## a-SiO2 with an OH site density of 4.1 sites/nm², reaction C4H12NSi* + H2O → C4H13NOSi + H* at a full inhibitor layer of bis(dimethylamino)dimethylsilane (bound by SiMe2(NMe2)2 + H* → SiC4H12N* + C2H7N; 2.1 per nm²), cell footprint 1.45 nm², gas pressure set to 10 Pa
transition-state theory on r2SCAN+rVV10 results
remark: this method missed its lab check on layers' densities and losses; one patch of a glass that a learned potential made; the loss may only thin the layer; the slab has a lower form
log10 of net reaction events per site per second at 150 °C, disregarding competing reactions: -11.4
log10 of net reaction events per site per second at 250 °C, disregarding competing reactions: -9.2
log10 of net reaction events per site per second at 350 °C, disregarding competing reactions: -7.8
log10 of net reaction events per site per second at 450 °C, disregarding competing reactions: -6.7